DFT results

Formula & Symmetry & System & lab value & Functional & Result \\
\hline
Ga$_2$CaGeO$_6$ & R$\bar{3}$ & pressure: 3 GPa & - & DFT (r2SCAN) & mean electron effective mass 0.37 m_e \\
cubic perovskite barium titanate & - & +2.25% shear, axes [001] and [110] & BaTiO3 (P4mm): electron mass 6.5 m_e (n-type) & DFT (PBEsol) & mean electron effective mass 0.56 m_e \\
NbSi$_3$CGe$_3$ & R3m & - & - & PET-OMat-S (machine-learned potential) & lowest optical phonon at the zone centre (negative if imaginary) 37.39 cm⁻¹ \\
Ti$_3$HfN$_4$ & C2/m & biaxially strained by +1.5% in the (001) plane & - & revTPSS & density of states within about 0.2 eV of the Fermi level 0.437 states/eV per atom \\